Computed values

compound & space group & functional & remark & result \\
\hline
ordered Sn₀.₅Si₀.₅O₂ & C222₁ & SCAN & doubtful & hole mass (harmonic mean over directions) 3.848 m_e \\
K₂TeCl₄I₂ & I4/m & LAK & - & hole mass (harmonic mean over directions) 1.489 m_e \\
ordered ZnS₀.₂₅Se₀.₅Te₀.₂₅ & R3m & TASK & - & hole mass (harmonic mean over directions) 0.342 m_e \\
KRbGeAs₂ & Ima2 & SCAN+rVV10 & - & hole mass (harmonic mean over directions) 1.016 m_e \\
ordered Cs₀.₇₅Rb₀.₂₅CaAs₀.₅Sb₀.₅ & I4mm & r2SCAN & doubtful & hole mass (harmonic mean over directions) 1.508 m_e \\
ordered Cs₀.₅Na₀.₅MgAs₀.₂₅P₀.₇₅ & I4mm & PBEsol & - & hole mass (harmonic mean over directions) 0.640 m_e; shear modulus (Hill average) 12.66 GPa; Young's modulus (Hill average) 32.02 GPa; highest zone-centre vibration of the computed cell 366.4 cm⁻¹; energy of mixing from CsNaMg2P2 and CsNaMg2As2 in the P4mm structure -3.471 meV/atom; Poisson's ratio (Hill average) 0.265 \\
Cs₂AuH₅ & I4mm & PBEsol+D3 & - & hole mass (harmonic mean over directions) 1.084 m_e; shear modulus (Hill average) 5.27 GPa; Young's modulus (Hill average) 14.02 GPa; elastic constant C11 19.72 GPa; elastic constant C12 10.78 GPa \\
Mg₃Ga₂O₆ & R3m & r2SCAN+rVV10 & - & hole mass (harmonic mean over directions) 2.587 m_e \\
MgSc₂HfO₆ & R3 & r2SCAN & doubtful & hole mass (harmonic mean over directions) 5.669 m_e \\
ordered Mg₀.₄Cd₀.₂Hg₀.₂Zn₀.₂Se & Cm & r2SCAN & - & hole mass (harmonic mean over directions) 0.368 m_e; shear modulus (Hill average) 17.87 GPa; Young's modulus (Hill average) 48.14 GPa; Poisson's ratio (Hill average) 0.347; longitudinal speed of sound in a polycrystal 3.855 km/s \\
MgSeO₄ & Pmn2₁ & HLE17 & - & hole mass (harmonic mean over directions) 2.999 m_e \\
ordered AlP₀.₄Sb₀.₆ & C2 & rMGGAC & - & hole mass (harmonic mean over directions) 0.404 m_e \\
NaTlCdS₂ & C2/m & PBEsol & - & hole mass (harmonic mean over directions) 0.455 m_e; shear modulus (Hill average) 13.23 GPa; Young's modulus (Hill average) 34.39 GPa; Poisson's ratio (Hill average) 0.300; longitudinal speed of sound in a polycrystal 2.943 km/s \\
MgAg₂GeS₄ & I4̄ & PBEsol & - & hole mass (harmonic mean over directions) 0.586 m_e; shear modulus (Hill average) 17.14 GPa; Young's modulus (Hill average) 47.26 GPa; elastic constant C11 79.03 GPa; elastic constant C12 58.13 GPa \\
NaInO2 & R-3m & PBEsol & doubtful & hole mass (harmonic mean over directions) 1.442 m_e \\
MgPb₂SnTe₃S & Pm & r2SCAN+rVV10 & doubtful: the gap is so narrow that the bands may be inverted & hole mass (harmonic mean over directions) 0.092 m_e \\